Q: What does r2SCAN+rVV10 give for Geᵢ in Ge₂AsTe₆ (C2/c) (remark: with the framework broken)?
A: The binding energy E_b of one inserted Ge atom is -0.01 eV.